First-principles data

Be₄AgSbO₇ (space group P6₃mc)
functional: r2SCAN shifted to the HSE06 gap
refractive index extrapolated to infinite wavelength: 1.84
electronic part of the relative permittivity (ε_el): 3.39
index of refraction at 589 nm: 1.86
double refraction at long wavelengths: 0.001
double refraction for 589 nm light: 0.001
V-number: 57

ScNa₂SbSe₄ (space group P2/m)
functional: r2SCAN+rVV10 shifted to the HSE06 gap
refractive index extrapolated to infinite wavelength: 2.98
electronic part of the relative permittivity (ε_el): 8.88
index of refraction at 589 nm: 3.73
double refraction at long wavelengths: 0.480
double refraction for 589 nm light: 1.243
direct optical absorption onset E_onset at 1 μm⁻¹: 2.03 eV

Ti₂Rb₃Br₉ (space group Cmc2₁)
functional: r2SCAN+U+rVV10 shifted to the HSE06 gap
refractive index extrapolated to infinite wavelength: 1.89
electronic part of the relative permittivity (ε_el): 3.57
index of refraction at 589 nm: 1.97
double refraction at long wavelengths: 0.025
double refraction for 589 nm light: 0.044
direct optical absorption onset E_onset at 1 μm⁻¹: 2.43 eV

CeK₂TeO₆ (space group Fm3̄m)
functional: r2SCAN shifted to the HSE06 gap
refractive index extrapolated to infinite wavelength: 1.95
electronic part of the relative permittivity (ε_el): 3.79
index of refraction at 589 nm: 2.01
V-number: 19
direct optical absorption onset E_onset at 1 μm⁻¹: 3.70 eV
calculated absorption onset relative to the band gap: 0.37 eV

Sc₂C₃N₆ (space group C2/m)
functional: r2SCAN shifted to the HSE06 gap
refractive index extrapolated to infinite wavelength: 2.26
electronic part of the relative permittivity (ε_el): 5.13
index of refraction at 589 nm: 2.37
double refraction at long wavelengths: 0.930
double refraction for 589 nm light: 1.069
V-number: 15

PtGeSe (space group Pca2₁)
functional: r2SCAN shifted to the HSE06 gap
refractive index extrapolated to infinite wavelength: 4.21
electronic part of the relative permittivity (ε_el): 17.7
index of refraction at 589 nm: 5.26
double refraction at long wavelengths: 0.021
double refraction for 589 nm light: 0.280
direct optical absorption onset E_onset at 1 μm⁻¹: 1.49 eV

MnNbOF₅·4H₂O (space group P2₁)
functional: r2SCAN+U+rVV10 shifted to the HSE06 gap
refractive index extrapolated to infinite wavelength: 1.56
electronic part of the relative permittivity (ε_el): 2.42
index of refraction at 589 nm: 1.57
double refraction at long wavelengths: 0.124
double refraction for 589 nm light: 0.139
V-number: 43

SnSc₂K₂O₆ (space group C2/m)
functional: r2SCAN shifted to the HSE06 gap
refractive index extrapolated to infinite wavelength: 1.80
electronic part of the relative permittivity (ε_el): 3.25
index of refraction at 589 nm: 1.83
double refraction at long wavelengths: 0.112
double refraction for 589 nm light: 0.122
V-number: 39